r2SCAN run on tetragonal tin(II) oxide, N_O, charge state -1 (remark: such values missed their lab check, which had only other elements) finished: initial-state Sn 3d binding-energy shift from the perfect crystal (mean over 4 atoms 2.2 Å from the defect's centre) = -0.42 eV, initial-state Sn 3d binding-energy shift from the perfect crystal (mean over 3 atoms 4.2 Å from the defect's centre) = -0.10 eV
r2SCAN run on rutile SnO2 (P42/mnm), F on O's site next to N on O's site, charge 0 (remark: such values missed their lab check, which had only other elements) finished: initial-state Sn 3d binding-energy shift from the perfect crystal (mean over 2 atoms 1.7 Å from the defect's centre) = -0.03 eV, initial-state Sn 3d binding-energy shift from the perfect crystal (one atom 3.4 Å from the defect's centre) = -0.29 eV, initial-state Sn 3d binding-energy shift from the perfect crystal (one atom 3.5 Å from the defect's centre) = 0.32 eV